Computed values

gaseous Mo(CO), name: carbonylmolybdenum | r2SCAN-D4//ωB97X-D3(BJ) | septet electronic energy relative to the quintet: 0.23 eV